According to PET-OMAD-S (machine-learned potential), triclinic Br₃Na (space group P-1) has a formation energy of -0.9 eV/atom.
According to GGA-PBEsol, hexagonal AsMoNi (space group P-62m) (remark: doubtful: the average over energy may be far from the value at the Fermi level itself, and can even change the other way) has a density of states within about 0.2 eV of the Fermi level of 0.802 states/eV per atom.
According to HSE06+D3, GeIBr2 (space group C2/m) (at 8 GPa) has a volume of 27 Å³/atom.
According to HISS, rhombohedral AtBa₂O₆Rb (space group R-3) has a volume of 18 Å³/atom.